DFT results

RhPdO2 (R-3m), (10-10) surface, 5.2 Å film; DFT-HSE06 (remark: doubtful: it includes the strain energy of another functional's geometry); surface energy 1.98 J/m²